First-principles data

PBEsol on rescaled r²SCAN geometries predicts that a freestanding 2.23-nm-thick (0001)-oriented thin film of Re (space group No. 194) (10 atomic layers, 300 K, current along [1-100]) (remark: not checked against measurements) has a conductance per unit width in the ballistic limit of 31.5 G₀/nm, an area-normalized ballistic conductance of 1.10 ×10¹⁵ S/m², a conductance per unit cross section relative to bulk in the ballistic limit of 0.949 and a bulk-normalized conductivity (CRTA, same τ as bulk) of 0.942. RPBE on rescaled r²SCAN geometries predicts that a free-standing 0.64 nm thick (010) film of Cu3Al (space group Pmmn) (with the a axis shorter than b, 5 atomic layers, both faces Al/Cu-terminated, 300 K, current along [100]) (remark: not checked against measurements) has a conductance per unit width in the ballistic limit (Fermi energy shifted by -0.2 eV) of 8.97 G₀/nm, a conductance per unit width in the ballistic limit (Fermi energy shifted by -0.1 eV) of 9.47 G₀/nm, a conductance per unit width in the ballistic limit (Fermi energy shifted by +0.1 eV) of 8.69 G₀/nm and a conductance per unit width in the ballistic limit (Fermi energy shifted by +0.2 eV) of 8.13 G₀/nm. PBEsol + non-self-consistent spin-orbit coupling on rescaled r²SCAN geometries predicts that a freestanding 1.04-nm-thick (0001)-oriented thin film of Pt₂Al₃ (space group No. 164) (10 atomic layers, both faces Al-terminated and cut 0.97 Å above the next Pt layer, 300 K, current along [1-100]) (remark: not checked against measurements) has a conductance per unit width in the ballistic limit of 5.93 G₀/nm, an area-normalized ballistic conductance of 0.443 ×10¹⁵ S/m², a conductance per unit cross section relative to bulk in the ballistic limit of 0.934 and a bulk-normalized conductivity (CRTA, same τ as bulk) of 0.937. PBEsol on rescaled r²SCAN geometries predicts that a free-standing 0.65 nm thick (110) film of Ru2Al3 (space group I4/mmm) (3 atomic layers, 300 K, current along [1-10]) (remark: not checked against measurements) has a conductance per unit width in the ballistic limit of 5.68 G₀/nm, an area-normalized ballistic conductance of 0.676 ×10¹⁵ S/m², a conductance per unit cross section relative to bulk in the ballistic limit of 1.30 and a bulk-normalized conductivity (CRTA, same τ as bulk) of 0.888. r2SCAN gives a freestanding 1.79-nm-thick (100)-oriented thin film of TaC (space group No. 225) (8 atomic layers, 300 K, current along [001]) (remark: not checked against measurements) a conductance per unit width in the ballistic limit (Fermi energy shifted by -0.2 eV) of 20.3 G₀/nm, a conductance per unit width in the ballistic limit (Fermi energy shifted by -0.1 eV) of 21.1 G₀/nm, a conductance per unit width in the ballistic limit (Fermi energy shifted by +0.1 eV) of 22.6 G₀/nm and a conductance per unit width in the ballistic limit (Fermi energy shifted by +0.2 eV) of 23.2 G₀/nm. RPBE on rescaled r²SCAN geometries predicts that a freestanding 3.08-nm-thick (100)-oriented thin film of TaN (space group No. 225) (14 atomic layers, 300 K, current along [001]) (remark: not checked against measurements; partly reconstructed from the ideal cut) has a conductance per unit width in the ballistic limit (Fermi energy shifted by -0.2 eV) of 48.3 G₀/nm, a conductance per unit width in the ballistic limit (Fermi energy shifted by -0.1 eV) of 50.2 G₀/nm, a conductance per unit width in the ballistic limit (Fermi energy shifted by +0.1 eV) of 50.9 G₀/nm and a conductance per unit width in the ballistic limit (Fermi energy shifted by +0.2 eV) of 50.6 G₀/nm. r2SCAN predicts that a freestanding 0.69-nm-thick (100)-oriented thin film of NbAs (space group No. 109) (4 atomic layers, 300 K, current along [010]) (remark: not checked against measurements; magnetic here, unlike the bulk, perhaps spuriously; functionals differ widely on its moments; another spin state competes) has a conductance per unit width in the ballistic limit (Fermi energy shifted by -0.2 eV) of 3.67 G₀/nm, a conductance per unit width in the ballistic limit (Fermi energy shifted by -0.1 eV) of 3.38 G₀/nm, a conductance per unit width in the ballistic limit (Fermi energy shifted by +0.1 eV) of 3.56 G₀/nm and a conductance per unit width in the ballistic limit (Fermi energy shifted by +0.2 eV) of 3.01 G₀/nm. PBEsol on rescaled r²SCAN geometries gives a freestanding 1.75-nm-thick (100)-oriented thin film of CoSi (space group No. 198) (32 atomic layers, both faces Co/Si-terminated and cut 0.87 Å above the next Co/Si layer, with 5.2 F atoms/nm² adsorbed in an ordered layer on the top face, 300 K, current along the more conductive in-plane <100> axis) (remark: not checked against measurements; functionals differ widely on its moments) a conductance per unit width in the ballistic limit (Fermi energy shifted by -0.2 eV) of 5.73 G₀/nm, a conductance per unit width in the ballistic limit (Fermi energy shifted by -0.1 eV) of 4.34 G₀/nm, a conductance per unit width in the ballistic limit (Fermi energy shifted by +0.1 eV) of 4.44 G₀/nm and a conductance per unit width in the ballistic limit (Fermi energy shifted by +0.2 eV) of 4.40 G₀/nm. PBEsol + non-self-consistent spin-orbit coupling on rescaled r²SCAN geometries gives a free-standing 1.08 nm thick (001) film of Al3Zr (space group I4/mmm) (D023 structure, 7 atomic layers, both faces Al-terminated and cut 2.14 Å above the next Al/Zr layer, 300 K, current along [110]) (remark: not checked against measurements) a conductance per unit width in the ballistic limit of 7.90 G₀/nm, an area-normalized ballistic conductance of 0.570 ×10¹⁵ S/m², a conductance per unit cross section relative to bulk in the ballistic limit of 1.31 and a bulk-normalized conductivity (CRTA, same τ as bulk) of 1.15. RPBE on rescaled r²SCAN geometries predicts that a free-standing 1.21 nm thick (110) film of Rh (space group Fm-3m) (9 atomic layers, with 9.8 N atoms/nm² adsorbed in an ordered layer on the top face, 300 K, current along [001]) (remark: not checked against measurements; functionals differ widely on its moments) has a conductance per unit width in the ballistic limit (Fermi energy shifted by -0.2 eV) of 17.9 G₀/nm, a conductance per unit width in the ballistic limit (Fermi energy shifted by -0.1 eV) of 18.5 G₀/nm, a conductance per unit width in the ballistic limit (Fermi energy shifted by +0.1 eV) of 15.6 G₀/nm and a conductance per unit width in the ballistic limit (Fermi energy shifted by +0.2 eV) of 17.2 G₀/nm. RPBE on rescaled r²SCAN geometries predicts that a freestanding 0.67-nm-thick (101̄1)-oriented thin film of Ti (space group No. 194) (6 atomic layers, both faces Ti-terminated and cut 0.37 Å above the next layer, 300 K, current along [1-210]) (remark: not checked against measurements; functionals differ widely on its moments) has a conductance per unit width in the ballistic limit of 5.38 G₀/nm, an area-normalized ballistic conductance of 0.616 ×10¹⁵ S/m², a conductance per unit cross section relative to bulk in the ballistic limit of 0.994, a bulk-normalized conductivity (CRTA, same τ as bulk) of 0.550 and a fraction of the ballistic conductance carried by the more conductive spin channel of 50 %. PBEsol + non-self-consistent spin-orbit coupling on rescaled r²SCAN geometries gives a freestanding 2.12-nm-thick (001)-oriented thin film of Os₂Al₃ (space group No. 139) (15 atomic layers, both faces Al-terminated and cut 1.26 Å above the next Os layer, 300 K, current along [010]) (remark: not checked against measurements) a conductance per unit width in the ballistic limit (Fermi energy shifted by -0.2 eV) of 21.5 G₀/nm, a conductance per unit width in the ballistic limit (Fermi energy shifted by -0.1 eV) of 17.5 G₀/nm, a conductance per unit width in the ballistic limit (Fermi energy shifted by +0.1 eV) of 12.9 G₀/nm and a conductance per unit width in the ballistic limit (Fermi energy shifted by +0.2 eV) of 11.2 G₀/nm. RPBE on rescaled r²SCAN geometries predicts that a freestanding 1.13-nm-thick (112̄0)-oriented thin film of MoP (space group No. 187) (7 atomic layers, with 5.6 O atoms/nm² adsorbed in an ordered layer on the top face, 300 K, current along [0001]) (remark: not checked against measurements; functionals differ widely on its moments) has a conductance per unit width in the ballistic limit of 6.01 G₀/nm, an area-normalized ballistic conductance of 0.409 ×10¹⁵ S/m², a conductance per unit cross section relative to bulk in the ballistic limit of 0.555 and a bulk-normalized conductivity (CRTA, same τ as bulk) of 0.310. PBEsol on rescaled r²SCAN geometries predicts that a freestanding 1.24-nm-thick (111)-oriented thin film of TiSi₂ (space group No. 70) (with a the shortest axis and c the longest, 20 atomic layers, both faces Si-terminated and cut 0.28 Å above the next Si layer, with 4.4 F atoms/nm² adsorbed in an ordered layer on the top face, 300 K, current along [10-1]) (remark: not checked against measurements) has a conductance per unit width in the ballistic limit of 5.85 G₀/nm, an area-normalized ballistic conductance of 0.367 ×10¹⁵ S/m², a conductance per unit cross section relative to bulk in the ballistic limit of 0.627 and a bulk-normalized conductivity (CRTA, same τ as bulk) of 0.308. PBEsol + non-self-consistent spin-orbit coupling on rescaled r²SCAN geometries predicts that a freestanding 1.7-nm-thick (110)-oriented thin film of AuAl₂ (space group No. 225) (8 atomic layers, 300 K, current along [001]) (remark: not checked against measurements) has a conductance per unit width in the ballistic limit (Fermi energy shifted by -0.2 eV) of 10.4 G₀/nm, a conductance per unit width in the ballistic limit (Fermi energy shifted by -0.1 eV) of 11.1 G₀/nm, a conductance per unit width in the ballistic limit (Fermi energy shifted by +0.1 eV) of 11.3 G₀/nm and a conductance per unit width in the ballistic limit (Fermi energy shifted by +0.2 eV) of 10.9 G₀/nm. r2SCAN predicts that a freestanding 1.78-nm-thick (111)-oriented thin film of OsSi (space group No. 221) (21 atomic layers, both faces Si-terminated, 300 K, current along [1-21]) (remark: not checked against measurements) has a conductance per unit width in the ballistic limit of 10.7 G₀/nm, an area-normalized ballistic conductance of 0.463 ×10¹⁵ S/m², a conductance per unit cross section relative to bulk in the ballistic limit of 1.00 and a bulk-normalized conductivity (CRTA, same τ as bulk) of 0.752. PBEsol on rescaled r²SCAN geometries gives a freestanding 1.28-nm-thick (0001)-oriented thin film of WC (space group No. 187) (9 atomic layers, both faces W-terminated, with 6.8 H atoms/nm² adsorbed in an ordered layer on the top face, 300 K, current along [11-20]) (remark: not checked against measurements) a conductance per unit width in the ballistic limit of 6.97 G₀/nm, an area-normalized ballistic conductance of 0.425 ×10¹⁵ S/m², a conductance per unit cross section relative to bulk in the ballistic limit of 1.40, a bulk-normalized conductivity (CRTA, same τ as bulk) of 1.16 and a ballistic conductance ratio G/G_clean (same crystallographic direction) of 0.998. PBEsol + non-self-consistent spin-orbit coupling on rescaled r²SCAN geometries predicts that a free-standing 1.01 nm thick (110) film of Nb3Al (space group Pm-3n) (11 atomic layers, both faces Nb-terminated and cut 0.92 Å above the next Al layer, 300 K, current along [1-10]) (remark: not checked against measurements; functionals differ widely on its moments) has a conductance per unit width in the ballistic limit of 8.20 G₀/nm, an area-normalized ballistic conductance of 0.633 ×10¹⁵ S/m², a conductance per unit cross section relative to bulk in the ballistic limit of 0.676 and a bulk-normalized conductivity (CRTA, same τ as bulk) of 0.519. r2SCAN predicts that a freestanding 4.94-nm-thick (110)-oriented thin film of W (space group No. 229) (22 atomic layers, 300 K, current along [001]) (remark: not checked against measurements) has a conductance per unit width in the ballistic limit of 58.3 G₀/nm, an area-normalized ballistic conductance of 0.915 ×10¹⁵ S/m², a conductance per unit cross section relative to bulk in the ballistic limit of 1.05 and a bulk-normalized conductivity (CRTA, same τ as bulk) of 0.968. r2SCAN gives a freestanding 1.08-nm-thick (0001)-oriented thin film of Os (space group No. 194) (5 atomic layers, with 7.7 F atoms/nm² adsorbed in an ordered layer on the top face, 300 K, current along [1-100]) (remark: not checked against measurements) a conductance per unit width in the ballistic limit (Fermi energy shifted by -0.2 eV) of 16.7 G₀/nm, a conductance per unit width in the ballistic limit (Fermi energy shifted by -0.1 eV) of 17.2 G₀/nm, a conductance per unit width in the ballistic limit (Fermi energy shifted by +0.1 eV) of 18.2 G₀/nm and a conductance per unit width in the ballistic limit (Fermi energy shifted by +0.2 eV) of 18.8 G₀/nm. PBEsol on rescaled r²SCAN geometries gives a free-standing 1.94 nm thick (10-10) film of Al3Ir (space group P63/mmc) (16 atomic layers, both faces Al-terminated, 300 K, current along [1-210]) (remark: not checked against measurements; partly reconstructed from the ideal cut) a conductance per unit width in the ballistic limit of 9.35 G₀/nm, an area-normalized ballistic conductance of 0.373 ×10¹⁵ S/m², a conductance per unit cross section relative to bulk in the ballistic limit of 1.39 and a bulk-normalized conductivity (CRTA, same τ as bulk) of 1.37. PBEsol + non-self-consistent spin-orbit coupling on rescaled r²SCAN geometries predicts that a free-standing 1.96 nm thick (0001) film of Ta2N (space group P-3m1) (12 atomic layers, both faces Ta-terminated and cut 1.26 Å above the next N layer, 300 K, current along [11-20]) (remark: not checked against measurements) has a conductance per unit width in the ballistic limit of 14.8 G₀/nm, an area-normalized ballistic conductance of 0.589 ×10¹⁵ S/m², a conductance per unit cross section relative to bulk in the ballistic limit of 0.900 and a bulk-normalized conductivity (CRTA, same τ as bulk) of 0.606. r²SCAN on rescaled PBEsol geometries gives a free-standing 0.68 nm thick (111) film of Pt (space group Fm-3m) (3 atomic layers, with 7.5 O atoms/nm² adsorbed in an ordered layer on the top face, 300 K, current along [10-1]) (remark: not checked against measurements) a conductance per unit width in the ballistic limit (Fermi energy shifted by -0.2 eV) of 9.59 G₀/nm, a conductance per unit width in the ballistic limit (Fermi energy shifted by -0.1 eV) of 8.20 G₀/nm, a conductance per unit width in the ballistic limit (Fermi energy shifted by +0.1 eV) of 9.30 G₀/nm and a conductance per unit width in the ballistic limit (Fermi energy shifted by +0.2 eV) of 9.13 G₀/nm. PBEsol + non-self-consistent spin-orbit coupling on rescaled r²SCAN geometries gives a freestanding 0.21-nm-thick (110)-oriented thin film of PtAl₂ (space group No. 225) (1 atomic layer, 300 K, current along [001]) (remark: not checked against measurements) a conductance per unit width in the ballistic limit of 2.62 G₀/nm, an area-normalized ballistic conductance of 0.972 ×10¹⁵ S/m², a conductance per unit cross section relative to bulk in the ballistic limit of 1.12 and a bulk-normalized conductivity (CRTA, same τ as bulk) of 0.831.